Simulation summary

Q: What does r2SCAN give for Sr₂Pd₂Ag [Immm, orthorhombic]?
A: The reflectivity (450 nm) is 43 %, the reflectivity (550 nm) is 44 %, the reflectivity (633 nm) is 46 % and the reflectivity (650 nm) is 47 %.

Task: estimate the r2SCAN result for ScSbSe [P4/nmm].
Answer: reflectivity (450 nm) 36 %, reflectivity (550 nm) 42 %, reflectivity (633 nm) 39 % and reflectivity (650 nm) 39 %

Task: estimate the r2SCAN result for SrAg10Ga2 [Fmmm].
Answer: reflectivity (450 nm) 72 %, reflectivity (550 nm) 79 %, reflectivity (633 nm) 81 % and reflectivity (650 nm) 82 %

Q: What does r2SCAN give for Sc₄GeAs₃ [Pm3̄m, cubic]?
A: The reflectivity (450 nm) is 40 %, the reflectivity (550 nm) is 37 %, the reflectivity (633 nm) is 37 % and the reflectivity (650 nm) is 37 %.

Task: estimate the r2SCAN result for La₂Au₆In [P3̄m1, trigonal].
Answer: reflectivity (450 nm) 53 %, reflectivity (550 nm) 61 %, reflectivity (633 nm) 61 % and reflectivity (650 nm) 60 %

Task: estimate the r2SCAN result for BaRh₂In [P6₃/mmc, hexagonal].
Answer: reflectivity (450 nm) 45 %, reflectivity (550 nm) 48 %, reflectivity (633 nm) 43 % and reflectivity (650 nm) 43 %

Task: estimate the r2SCAN result for Ti₃Mn₂Co [P4/mmm, tetragonal].
Answer: reflectivity (450 nm) 55 %, reflectivity (550 nm) 52 %, reflectivity (633 nm) 52 % and reflectivity (650 nm) 52 %

Task: estimate the r2SCAN result for RuRh₂Au [P4/mmm, tetragonal].
Answer: reflectivity (450 nm) 71 %, reflectivity (550 nm) 76 %, reflectivity (633 nm) 78 % and reflectivity (650 nm) 79 %

Q: What does r2SCAN give for Hf2BBi [R-3m]?
A: The reflectivity (450 nm) is 51 %, the reflectivity (550 nm) is 58 %, the reflectivity (633 nm) is 60 % and the reflectivity (650 nm) is 60 %.

Q: What does r2SCAN give for TaMnAl₂ [P4mm, tetragonal]?
A: The reflectivity (450 nm) is 56 %, the reflectivity (550 nm) is 53 %, the reflectivity (633 nm) is 52 % and the reflectivity (650 nm) is 52 %.

Q: What does r2SCAN give for Ca₄Zr₃TaN₈ [R3̄m, rhombohedral]?
A: The reflectivity (450 nm) is 31 %, the reflectivity (550 nm) is 23 %, the reflectivity (633 nm) is 17 % and the reflectivity (650 nm) is 16 %.

Task: estimate the r2SCAN result for Ti3Mn [P4/mmm].
Answer: reflectivity (450 nm) 56 %, reflectivity (550 nm) 54 %, reflectivity (633 nm) 51 % and reflectivity (650 nm) 51 %